Q: What does r²SCAN give for PtPb2 (Fm-3m)?
A: The density is 13.13 g/cm³, the mean distance to the nearest neighbour is 2.926 Å, the lattice constant a is 6.756 Å and the mean distance from the Pb site to its 4 nearest neighbours is 2.926 Å.

Task: estimate the HSE result for Sn₃Si₃GeC₃ (Cm, no. 8).
Answer: calculated band gap 0.00 eV